DFT results

| Formula | Space group | Case | Method | Remark | Result |
|---|---|---|---|---|---|
| Ag1 Au11 Be6 O24 | No. 2 | - | r²SCAN+rVV10 | - | shear modulus 54 GPa; Young's modulus E 144 GPa |
| C1 N2 U2 | No. 164 | - | r2SCAN | - | maximum atomic magnetic moment μ_max 0.89 μB; magnetization 0.34 T; absolute value of the spin polarization at EF 100 %; energy of the lowest non-ferromagnetic order relative to the ferromagnetic state 46 meV per magnetic atom |
| Fe2Pt3Al | P21/m | (10-1) surface | r2SCAN | - | work function φ 4.60 eV |
| Re2FeNi12Ir8B6 | Fm-3m | (111) surface | PET-MAD, on structures that it relaxed and DFT didn't | on the Ir side of (111), next to Fe and Ni | dissociative adsorption energy of H2O with fragments on neighboring sites, relaxed and evaluated with a machine-learned potential -1.56 eV |
| fcc Fe23B6(110) | - | - | r2SCAN | - | γ_surf 2.57 J m⁻² |
| B1 H1 S1 | No. 160 | - | r²SCAN+rVV10 | - | enthalpy of formation -0.39 eV atom⁻¹ |
| WAs2 | C2/m | - | the RPA on formation and cohesion (on r²SCAN's orbitals) | from grey As | E_f (RPA) -0.12 eV atom⁻¹ |
| B1 N1 Ti3 | No. 62 | - | r2SCAN | - | enthalpy of formation -1.22 eV atom⁻¹ |
| B6 N6 Zn1 | No. 2 | - | HSE06 | - | calculated minimum direct band gap 0.54 eV |
| Pd5 Sr1 | No. 191 | - | r2SCAN | - | calculated bandgap energy 0.00 eV |
| Ge4 Os1 Rh7 | No. 6 | - | r2SCAN | - | density 11.96 g cm⁻³; E_coh per atom 5.50 eV atom⁻¹; DOS at EF 0.632 per eV per atom |
| Ag16 Cd7 Pd1 S8 Se24 Si8 | No. 8 | - | HSEsol | - | average volume per atom 23.9 A^3/atom |
| ordered AgIn0.2Ga4.8Se8 | No. 1 | - | derived from HSE06, and from the study of doping limits (r²SCAN+rVV10, against HSE06's band edges) | - | separation of the n-type and p-type Fermi-level pinning energies 0.59 eV |
| B14 Cd6 O42 Tc1 Zr7 | No. 148 | - | HSE06 | - | calculated bandgap energy 3.49 eV |
| Hf2 K2 O7 Sn1 | No. 62 | - | HSE06 | - | calculated bandgap energy 4.82 eV |
| Ni13FeO14 | P-1 | neutral Ni vacancy, Ni-rich | r²SCAN+U | - | formation energy E_f 0.59 eV |
| RbLa4InSb2Te2 | R-3m | - | r²SCAN+rVV10 | - | enthalpy of formation -1.35 eV atom⁻¹ |
| Co13 Ge1 N3 Zn2 | No. 12 | - | r2SCAN | the magnetic order is undecided | net magnetization 0.84 μ_B/atom |
| Te2 Tm1 | No. 58 | - | r2SCAN | - | average volume per atom 34.2 A^3/atom |
| CsNaLi6Si8O20 | P-1 | - | HSE06 | - | calculated bandgap energy 6.03 eV |
| Cd2 Mg1 O3 | No. 71 | - | r2SCAN | - | shear modulus 66 GPa; Young's modulus E 174 GPa |
| Cs1 In2 Sb1 Se2(001) | No. 115 | - | r²SCAN+rVV10 | - | E_vac − E_VBM 2.20 eV |
| Al2 Cu2 Ru1 | No. 139 | - | r2SCAN | - | net magnetization 0.00 μ_B/atom |
| Bi8Ga14TiRuO36 | P1 | - | r²SCANh | - | net magnetization 0.00 μ_B/atom |